Calculations on Os impurity in ruthenium monosilicide (RuSi) (space group Pm$\bar{3}$m) (chemical potentials bounded by the elemental phases or spontaneous vacancy formation, competing compounds not considered) with RPBE on r2SCAN geometries (remark: the same calculation in r2SCAN missed its lab check; this route is in doubt) yield an equilibrium activation energy Q for diffusion via Ru vacancies in the Ru-rich limit, measured from its lowest-energy site of 5.28 eV and an equilibrium E$_a$ for Ru-vacancy-assisted diffusion from the ground-state site, Si-rich of 4.81 eV.

With optB86b-vdW on r2SCAN geometries, we obtain for Re impurity in ruthenium aluminide (RuAl) (space group Pm$\bar{3}$m) (chemical potentials bounded by the elemental phases or spontaneous vacancy formation, competing compounds not considered) (remark: the same calculation in r2SCAN missed its lab check; this route is in doubt) an equilibrium activation energy Q for diffusion via Ru vacancies in the Ru-rich limit, measured from its lowest-energy site of 5.25 eV, an equilibrium E$_a$ for Al-vacancy-assisted diffusion from the ground-state site, Ru-rich of 6.78 eV, an equilibrium E$_a$ for Ru-vacancy-assisted diffusion from the ground-state site, Al-rich of 2.54 eV and an equilibrium activation energy Q for diffusion via Al vacancies in the Al-rich limit, measured from its lowest-energy site of 9.10 eV.

With PBEsol on r2SCAN geometries, we obtain for Y impurity in Ru$_2$Al$_3$ (space group I4/mmm) (chemical potentials bounded by the elemental phases or spontaneous vacancy formation, competing compounds not considered) (remark: the same calculation in r2SCAN missed its lab check; this route is in doubt) an equilibrium activation energy Q for diffusion via Ru vacancies in the Ru-rich limit, measured from its lowest-energy site of 7.10 eV, an equilibrium E$_a$ for Al-vacancy-assisted diffusion from the ground-state site, Ru-rich of 3.29 eV, an equilibrium E$_a$ for Ru-vacancy-assisted diffusion from the ground-state site, Al-rich of 3.20 eV and an equilibrium activation energy Q for diffusion via Al vacancies in the Al-rich limit, measured from its lowest-energy site of 4.98 eV.

With r2SCAN, we obtain for Au impurity in RuTi (space group Pm$\bar{3}$m) (chemical potentials bounded by the elemental phases or spontaneous vacancy formation, competing compounds not considered) (remark: this method missed its lab check; this route is in doubt) an equilibrium activation energy Q for diffusion via Ru vacancies in the Ru-rich limit, measured from its lowest-energy site of 7.71 eV and an equilibrium E$_a$ for Ru-vacancy-assisted diffusion from the ground-state site, Ti-rich of 5.01 eV.